Within DFT-PBEsol, Zn2SSe (space group P3m1) is found to have a calculated widest gap near the Fermi level of 1.340 eV and a calculated gap between filled and empty levels of 1.340 eV.

W2S3Te (space group P3m1) was studied in r2SCAN+rVV10, where its calculated widest gap near the Fermi level equals 0.555 eV and its calculated gap between filled and empty levels equals 0.555 eV.

Hg₂Zn₃S₄Se (space group Cm, no. 8) was studied in HSE06@PBE, where its calculated widest gap near the Fermi level equals 1.507 eV and its calculated gap between filled and empty levels equals 1.507 eV.

wulfenite (PbMoO4) (space group I41/a) was studied in DFT-PBE, where its calculated widest gap near the Fermi level equals 2.737 eV and its calculated gap between filled and empty levels equals 2.737 eV.

Within DFT-HSE06, a neutral Te vacancy in Cs4HgCdTe2 (space group R-3m) (under -2% of biaxial strain in the (0001) plane ({111} on the underlying cubic axes), 32-atom cell) is found to have a calculated widest gap near the Fermi level of 1.651 eV and a calculated gap between filled and empty levels of 0.394 eV.

A P dopant on an O site (PO) (site 3 of 4) in ZnSiO₃ (space group Imm2, no. 44) (1 in 30) was studied in DFT-r2SCAN, where its calculated widest gap near the Fermi level equals 1.065 eV and its calculated gap between filled and empty levels equals 1.065 eV.

Within HSE06@PBE, ordered Ge₀.₅Si₀.₅C (space group P3m1, no. 156) is found to have a calculated widest gap near the Fermi level of 3.171 eV and a calculated gap between filled and empty levels of 3.171 eV.

A S dopant on a P site (SP) (site 2 of 5) in a sheet of Ge₅SiAsP₅ (20% S) was studied in DFT-r2SCAN, where its calculated widest gap near the Fermi level equals 0.514 eV and its calculated gap between filled and empty levels equals 0.000 eV.